compound	space group	case	theory	remark	result
rhombohedral Li₂BaCd₂Ge₂	R3̄m	-2% [11̄00] uniaxial strain	CHGNet 0.3.0 (machine-learned potential)	-	energy relative to the unstrained cell 0.453 meV/atom; uniaxial stress, positive in tension -0.290 GPa
triclinic C₈H₆N₂O₂S₄	P1̄	-	r²SCAN+D3(BJ)	-	formation energy -0.20 eV/atom
Be2Zn5S4Se3	R3m	-	PET-MAD-S 1.6 (machine-learned potential)	-	formation energy -0.95 eV/atom
orthorhombic Li₂TlGaSe₄	Aem2	-	HSE	doubtful: it includes the strain energy of another functional's geometry	energy relative to the I-4 order 33.58 meV/atom
trigonal CsCaSbCl₆	P312	under biaxial strain of +0.5% in the (0001) plane	DD-r²SCANH	-	calculated smallest direct gap 6.001 eV; median energy of the optical transitions 10.79 eV
trigonal CdHg₃Zn₄Se₈	P3m1	-	CAM-B3LYP+SOC	-	volume 26.2 Å³/atom
hexagonal Sb₃Te₄	P6₃/m	-	HSE	-	density of states within about 0.4 eV of the Fermi level 0.469 states/eV per atom
rhombohedral Ga₂AlB₂N₅	R3m	P = 6 GPa	r²SCAN	-	lattice constant a 2.918 Å; lattice constant c 35.87 Å; density 4.862 g/cm³; mean distance to the nearest neighbour 1.686 Å; shortest distance from N to its first shell of neighbours 1.492 Å; longest distance from N to its first shell of neighbours 1.918 Å
rhombohedral BaAl₂SnO₆	R3̄	-	MACE-MPA-0+D3(BJ) (machine-learned potential)	-	bulk modulus 116 GPa
Ag4Cu3Al	I4/mmm	+3.6% uniaxial strain along [001]	LDA	-	density of states within about 0.2 eV of the Fermi level 0.282 states/eV per atom
rhombohedral YSc₇N₈	R3̄m	-	GGA-PBEsol	-	formation energy -2.04 eV/atom
LiHg2GaTe4	I-4	-	GGA-PBEsol	-	bulk modulus 35 GPa